barium calcium telluride (Ba4CaTe5) (space group #139); PBEsol; volume 39.9 Å³ per atom
Ge5Si7 (space group P3m1); PBEsol; elastic constant C13 35.85 GPa; elastic constant C33 177.7 GPa; elastic constant C44 52.15 GPa; Poisson's ratio (Hill average) 0.218; Vickers hardness (empirical estimate) 8.737 GPa; longitudinal speed of sound in a polycrystal 6.609 km/s
vanadium zinc tin carbide (V4ZnSnC2) (space group #187); PBEsol; volume 12.4 Å³ per atom
Sc6Si2GeSe3 (space group #12); r2SCAN; density of states within about 0.4 eV of the Fermi level 0.224 states/eV per atom; highest zone-centre vibration of the computed cell 339.3 cm⁻¹; energy of mixing from Sc2GeSe and Sc2SiSe in the R-3m structure 0.005 meV/atom
SrYAl4 intermetallic (space group #119); SevenNet-0 (machine-learned potential); formation energy -0.31 eV per atom
TaRh2Al intermetallic (space group #123); PBEsol; formation energy -0.81 eV per atom
NbVB4 (space group Pmma), 2 + 2 superlattice; MS2; density of states within about 0.4 eV of the Fermi level 0.436 states/eV per atom
barium hydride (BaH2) (space group #62); PET-OMAD-S (machine-learned potential) (remark: without LO-TO splitting); highest zone-center phonon 948 cm⁻¹